With r²SCAN+rVV10, we obtain for the band of the antisymmetric C-H stretch of CH3 bonded to Si (the lower in wavenumber of 2 such; 2 modes per cell) at the reacting site after the step O-H* + O-SiMe2(NMe2)* → (O)2SiMe2* + HNMe2 (earlier: SiMe2(NMe2)2 binds at O-H and loses NMe2 as HNMe2) on hydroxylated α-Al2O3(0001), with 15.3 bridging OH per nm² (1.4 nm² cell) (remark: such values missed their lab check in r2SCAN+rVV10; the product may have lower forms) an intensity-weighted mean harmonic frequency of 3073 cm^-1, an anharmonic frequency (Morse estimate) of 2946 cm^-1 and a harmonic frequency ω of the deuterated analog (D for H) of 2272 cm^-1.
With RPBE//r²SCAN+rVV10, we obtain for the etch reaction SnF4(s) + 4 HCOOH(g) → Sn(HCOO)4(g) + 4 HF(g) of SnF<sub>4</sub> bulk in I4/mmm (remark: only r2SCAN+rVV10 has a lab check's verdict) an overall reaction energy per atom removed of 0.67 eV.